At the r²SCAN+SOC level, ordered IrRhZnAl0.5In0.5 (space group P-42m) (remark: doubtful: it includes the strain energy of another functional's geometry) shows an energy relative to the composition-weighted average of IrRhZnAl and IrRhZnIn in their P-43m forms of 27.58 meV per atom.